DFT results

Calculations on the (010) surface of ordered Cd0.6Zn0.4Se0.2Te0.8 [Imm2, #44] (8.8 Å thin film) with SOGGA yield a conduction band minimum below the vacuum level of 4.0 eV.
Calculations on a (010) film of Ag2AlF5 (about 14 Å thick (on the ordered crystal's own axes), with H for the outermost F) with HSEsol yield a conduction band minimum below the vacuum level of 4.1 eV.
Calculations on an isolated sheet of Zr2HfS3Se3 with r²SCAN (remark: doubtful) yield a conduction band minimum below the vacuum level of 5.0 eV.
With WC, we obtain for the (100) surface of Rb2PBr5 [I4mm, #107] (15.4 Å thin film) a conduction band minimum below the vacuum level of 3.2 eV.
Calculations on the (100) surface of tetragonal copper cadmium germanium selenide (5.7 Å thin film) with GGA-PBEsol yield a conduction band minimum below the vacuum level of 4.5 eV.
With HISS+SOC, we obtain for an isolated sheet of AlSiTe [R-3m, #166] (1 monolayer) a conduction band minimum below the vacuum level of 3.2 eV.
With r²SCAN, we obtain for the (010) surface of CdSbO2Cl [P21/m, #11] (12.0 Å thin film) a conduction band minimum below the vacuum level of 3.3 eV.
With GGA-PBEsol, we obtain for the (110) surface of cadmium(II) oxide [I4/mcm, #140] (10.8 Å thin film) a conduction band minimum below the vacuum level of 4.8 eV.
Calculations on the (010) surface of scandium dioxide [C2/m, #12] (10.1 Å thin film) with HSE yield a conduction band minimum below the vacuum level of 1.3 eV.
Calculations on the (110) surface of SnGe3 [I-42d] (10.4 Å film, hydrogen-capped) with GGA-PBEsol yield a conduction band minimum below the vacuum level of 3.8 eV.
With rev-vdW-DF2, we obtain for an isolated sheet of ordered W0.5Mo0.5STe (remark: doubtful) a conduction band minimum below the vacuum level of 3.5 eV.
Calculations on the (010) surface of CdZn3S3Se [Cm] (3.9 Å film) with DFT-LDA yield a conduction band minimum below the vacuum level of 3.6 eV.